compound, space group, system, functional, result
monoclinic CuTe2S, Cm, -, GGA-PBEsol, density of states within about 0.2 eV of the Fermi energy 0.290 states/eV per atom; avg. Fermi velocity vF 6.404 10⁵ m/s; direction-averaged Drude plasma frequency 3.886 eV; ⟨ρλ⟩ (orientational average) 24.14 10⁻¹⁶ Ω m²
WRuIrCu, Pmmm, -, GGA-PBEsol, density of states within about 0.2 eV of the Fermi energy 0.561 states/eV per atom; avg. Fermi velocity vF 3.685 10⁵ m/s; shear modulus (VRH average) 122.2 GPa; isotropic Young's modulus in the Voigt–Reuss–Hill (VRH) scheme 323.5 GPa; direction-averaged Drude plasma frequency 4.173 eV; ⟨ρλ⟩ (orientational average) 13.93 10⁻¹⁶ Ω m²
hexagonal intermetallic SrZn5, P6/mmm, cell parameters taken from SrPt5, HSE06, density of states within about 0.2 eV of the Fermi energy 0.301 states/eV per atom
rhombohedral intermetallic BaPdZnIn, R3m, -, r2SCAN+rVV10, density of states within about 0.2 eV of the Fermi energy 0.493 states/eV per atom; avg. Fermi velocity vF 5.077 10⁵ m/s
TiHfC2, R-3m, -, LAK, density of states within about 0.2 eV of the Fermi energy 0.118 states/eV per atom
hexagonal SrIr3B2 (strontium iridium boride), P6/mmm, -, GGA-PBEsol, density of states within about 0.2 eV of the Fermi energy 0.174 states/eV per atom; shear modulus (VRH average) 137.4 GPa; isotropic Young's modulus in the Voigt–Reuss–Hill (VRH) scheme 345.5 GPa; elastic modulus C11 413.8 GPa; elastic modulus C12 149.5 GPa; elastic modulus C13 133.0 GPa
monoclinic intermetallic NiAuBi3, P21/m, applied [010]–[001] shear of +4.5%, GGA-PBEsol, density of states within about 0.2 eV of the Fermi energy 0.447 states/eV per atom; strain-induced change in total energy 1.697 meV/atom; τ_shear 0.550 GPa
tetragonal intermetallic Zn2Cu, P4/nmm, "under biaxial strain of -3.6% in the (001) plane, other dimensions fixed", vdW-DF-cx, density of states within about 0.2 eV of the Fermi energy 0.208 states/eV per atom
Cu2AgAu, P2/m, on the lattice of Pd2AgAu, MS-PBEl, density of states within about 0.2 eV of the Fermi energy 0.321 states/eV per atom; avg. Fermi velocity vF 10.29 10⁵ m/s
rhombohedral Au2InCuSb2 (gold indium copper antimonide), R3m, -, HSE06, density of states within about 0.2 eV of the Fermi energy 0.348 states/eV per atom
tetragonal intermetallic V3Al, P4/mmm, biaxially strained by -0.8% in the (100) plane, HSE06, density of states within about 0.2 eV of the Fermi energy 0.557 states/eV per atom; avg. Fermi velocity vF 3.266 10⁵ m/s; strain-induced change in total energy 1.789 meV/atom; mean biaxial stress (tension positive) -2.597 GPa
CaLaZn4, Imm2, -, LDA (VWN), density of states within about 0.2 eV of the Fermi energy 0.758 states/eV per atom
orthorhombic Al4Zn2Lu2SiGe, Amm2, -, HSE06, density of states within about 0.2 eV of the Fermi energy 0.429 states/eV per atom
Ta2VMnCo2, C2/m, -, PBEsol+SOC, density of states within about 0.2 eV of the Fermi energy 1.276 states/eV per atom; maximum site-projected spin moment 1.147 Bohr magnetons; maximum absolute m_orb over all atomic sites 0.033 Bohr magnetons
trigonal HfTaGaC (hafnium tantalum gallium carbide), P-3m1, -, GGA-PBEsol, density of states within about 0.2 eV of the Fermi energy 0.279 states/eV per atom; shear modulus (VRH average) 119.8 GPa; isotropic Young's modulus in the Voigt–Reuss–Hill (VRH) scheme 293.0 GPa; elastic modulus C11 336.8 GPa; elastic modulus C12 91.48 GPa; elastic modulus C13 109.0 GPa
orthorhombic intermetallic Y3Ag2, Cmmm, -, r2SCAN+SOC, density of states within about 0.2 eV of the Fermi energy 0.857 states/eV per atom
TiAl3-type Ni3Ta, -, "under biaxial strain of -3.6% in the (001) plane, other dimensions fixed", GGA-PBEsol, density of states within about 0.2 eV of the Fermi energy 0.343 states/eV per atom; avg. Fermi velocity vF 4.667 10⁵ m/s; strain-induced change in total energy 59.87 meV/atom; mean biaxial stress (tension positive) -24.48 GPa
cubic intermetallic IrRhZnGa, F-43m, -, vdW-DF2, density of states within about 0.2 eV of the Fermi energy 0.303 states/eV per atom; avg. Fermi velocity vF 7.686 10⁵ m/s
cubic intermetallic Hf2MoPt, Fm-3m, -, sX-LDA, density of states within about 0.2 eV of the Fermi energy 0.316 states/eV per atom; avg. Fermi velocity vF 5.452 10⁵ m/s
hexagonal Mo2AuC (molybdenum gold carbide), P63/mmc, cell parameters taken from Nb2AuC, r2SCAN+SOC, density of states within about 0.2 eV of the Fermi energy 0.677 states/eV per atom
tetragonal intermetallic WZnAl2, I-4m2, -, GGA-PBEsol, density of states within about 0.2 eV of the Fermi energy 0.142 states/eV per atom; shear modulus (VRH average) 109.9 GPa; isotropic Young's modulus in the Voigt–Reuss–Hill (VRH) scheme 267.9 GPa; elastic modulus C11 273.7 GPa; elastic modulus C12 136.3 GPa; elastic modulus C13 75.51 GPa
orthorhombic BiAuOTe, Cmme, at a pressure of 1.5 GPa, GGA-PBEsol, density of states within about 0.2 eV of the Fermi energy 0.024 states/eV per atom
B1 InP, -, biaxially strained by +1% in the (110) plane, vdW-DF-C09, density of states within about 0.2 eV of the Fermi energy 0.565 states/eV per atom; avg. Fermi velocity vF 7.287 10⁵ m/s; strain-induced change in total energy 2.000 meV/atom; mean biaxial stress (tension positive) 1.484 GPa
ZrTa2C, Cmmm, +2% biaxial strain in the (001) plane, r²SCAN, density of states within about 0.2 eV of the Fermi energy 0.572 states/eV per atom; avg. Fermi velocity vF 3.648 10⁵ m/s; strain-induced change in total energy 17.27 meV/atom; mean biaxial stress (tension positive) 8.104 GPa
tetragonal intermetallic La2RuPd, P4/mmm, -, HSE12s, density of states within about 0.2 eV of the Fermi energy 0.266 states/eV per atom
tetragonal intermetallic NiAgIn4, P4/mmm, -, GGA-PBEsol, density of states within about 0.2 eV of the Fermi energy 0.356 states/eV per atom
monoclinic intermetallic HfPt, P21/m, -, LDA (VWN), density of states within about 0.2 eV of the Fermi energy 0.462 states/eV per atom; avg. Fermi velocity vF 4.170 10⁵ m/s
L12 AlPt3, -, biaxially strained by +1.6% in the (110) plane, r2SCAN-L, density of states within about 0.2 eV of the Fermi energy 0.737 states/eV per atom; avg. Fermi velocity vF 3.776 10⁵ m/s; strain-induced change in total energy 8.981 meV/atom; mean biaxial stress (tension positive) 5.690 GPa
orthorhombic Ti2GaGe3 (titanium gallium germanide), Amm2, "under biaxial strain of +2.4% in the (001) plane, other dimensions fixed", r²SCAN, density of states within about 0.2 eV of the Fermi energy 0.334 states/eV per atom; strain-induced change in total energy 17.85 meV/atom; mean biaxial stress (tension positive) 7.005 GPa
orthorhombic intermetallic Y2Co2Cu, Immm, -, HSEsol, density of states within about 0.2 eV of the Fermi energy 0.484 states/eV per atom; spin polarisation in the vicinity of the Fermi level -20.52 %; maximum site-projected spin moment 1.702 Bohr magnetons
hexagonal Y2Ni2Te (yttrium nickel telluride), P-6m2, biaxially strained by -2% in the (0001) plane, HSEsol+SOC, density of states within about 0.2 eV of the Fermi energy 0.684 states/eV per atom; strain-induced change in total energy 5.358 meV/atom; mean biaxial stress (tension positive) -2.165 GPa
hexagonal Zr2Se (zirconium selenide), P63/mmc, -, r²SCAN, density of states within about 0.2 eV of the Fermi energy 0.513 states/eV per atom